DFT results

Task: estimate the G0W0@r²SCAN (with r²SCAN's spin-orbit coupling added) result for S3SnTl4 (No. 14).
Answer: calculated minimum direct band gap (G0W0+SOC) 1.53 eV and calculated energy difference between the lowest direct and fundamental quasiparticle gaps (G₀W₀ including spin–orbit coupling) 0.01 eV

Task: estimate the r²SCAN+rVV10 result for ClCuHgP (No. 139).
Answer: magnetic moment per atom 0.0 Bohr magnetons per atom

Task: estimate the r²SCAN result for BaBe6P2Si2 (No. 12).
Answer: density ρ 3.13 g/cm3, atomization energy per atom 3.90 eV per atom and density of states at the Fermi level 0.149 per eV per atom

Task: estimate the r²SCAN+U result for YNiCoO4 (P21/m).
Answer: V/N 11 Å^3/atom

Q: What does r²SCAN+DMFT at 600 K with a fixed double counting, paramagnetic give for BCr3Fe3P2 (No. 189) (double counting: fixed, bands: r2scan, kelvin: 600)?
A: The DMFT bandgap Eg in the PM phase is 0.0 eV, the DMFT persistent local moment is 1.33 μ_B and the DMFT instantaneous local magnetic moment is 2.34 μ_B.

Q: What does r²SCAN+rVV10 give for AsF2Zr2 (No. 164)?
A: The V/N is 16 Å^3/atom.

Task: estimate the r²SCAN+rVV10 result for SnC (P21/m).
Answer: V/N 22 Å^3/atom

Task: estimate the r²SCAN+U result for FeLiO6Si2 (No. 5).
Answer: density ρ 2.65 g/cm3 and energy above the lowest-energy combination of other phases 38 meV per atom

Q: What does r²SCAN give for O5Ru2Zn2 (No. 31)?
A: The V/N is 11 Å^3/atom.

Q: What does r²SCAN give for ScFeGe (Pnnm)?
A: The bulk elastic modulus is 92 GPa.

Q: What does r²SCAN+rVV10 give for Sc7Zr2S11 (P-1)?
A: The density ρ is 3.73 g/cm3, the energy above the lowest-energy combination of other phases is 32 meV per atom, the atomization energy per atom is 5.91 eV per atom and the density of states at the Fermi level is 0.33 per eV per atom.

Task: estimate the r²SCAN+rVV10 result for niobium monoselenide (NbSe) (No. 11).
Answer: V/N 21 Å^3/atom

Q: What does r²SCAN give for Ba5C2F2 (I4/mmm)?
A: The formation energy from the elements is -1.4 eV per atom.

Q: What does HSE06 give for BiK3Te3 (No. 198)?
A: The calculated band gap Eg is 2.1 eV.

Q: What does r²SCAN+rVV10 give for Bi5Ga2Ge3 (No. 166)?
A: The density ρ is 7.51 g/cm3, the energy above the lowest-energy combination of other phases is 138 meV per atom, the atomization energy per atom is 2.96 eV per atom and the density of states at the Fermi level is 0.14 per eV per atom.

Task: estimate the r²SCAN+rVV10 result for Al3LaTe6 (No. 3).
Answer: magnetic moment per atom 0.0 Bohr magnetons per atom

Task: estimate the r²SCAN result for ZrNiSi (Pnma).
Answer: density ρ 6.63 g/cm3, energy above the lowest-energy combination of other phases -36 meV per atom, atomization energy per atom 5.94 eV per atom and density of states at the Fermi level 0.16 per eV per atom

Task: estimate the r²SCAN result for MoN6Zr3 (No. 62).
Answer: V/N 14 Å^3/atom

Q: What does r²SCAN give for Mo4O11Sr4 (No. 32) (remark: the magnetic order is undecided)?
A: The magnetic moment per atom is 0.1 Bohr magnetons per atom.

Task: estimate the r²SCAN+U result for Ag3NbNiO5 (No. 12).
Answer: formation energy from the elements -1.4 eV per atom

Q: What does r²SCAN give for FeRu3 (No. 187)?
A: The formation energy from the elements is 0.1 eV per atom.

Q: What does r²SCAN give for InSb4ScSr3 (No. 9)?
A: The formation energy from the elements is -1.0 eV per atom.

Q: What does r²SCANh give for BaH6RuV (No. 9)?
A: The calculated band gap Eg is 1.9 eV.

Task: estimate the r²SCAN result for rock-salt hafnium mononitride.
Answer: shear modulus 164 GPa and Young modulus 413 GPa
As measured, HfN (Fm-3m) has a shear modulus of 141 GPa (isotropic average) and a Young's modulus of 530 GPa (fcc).